Crystal & Space group & Functional & Result & observed \\
\hline
NiSi2Sb & P3m1 & r2SCAN+rVV10 & volume 17.7 A^3/atom & - \\
barium hexagallate & P6$_{3}$mc, no. 186 & DFT-r2SCAN & net magnetic moment μ 0.00 μ_B/atom & - \\
rock-salt nickelous oxide & - & DFT-HSE06 & theoretical energy gap 4.58 eV & band gap = 3.7 eV (rock salt) \\
Ga$_{2}$IrO$_{6}$ & C2, no. 5 & DFT-r2SCAN & D$_{calc}$ 7.74 g/cc; energy relative to competing phases 99 meV atom⁻¹; cohesive energy per atom 4.70 eV per atom & - \\